Calculated properties

Zn_{Si} in diamond cubic Si (Fd-3m, no. 227) (charge 0, spin 1, about C3v symmetry, nucleus: Si with 3 Si at 2.33 to 2.35 Å and 1 Zn at 2.45 Å, 2.45 Å from the atom with the most spin, mean of 3 alike) was studied in hybrid DFT (HSE06) (remark: the ground state is unsure; sensitive to the k-mesh; the isotropic part lacks core polarization), where its smallest-magnitude principal value of the ²⁹Si hyperfine tensor equals -23.6 MHz, its middle principal silicon-29 HFC value by magnitude equals -24.5 MHz and its silicon-29 hyperfine interaction along the principal axis of strongest coupling equals -70.9 MHz.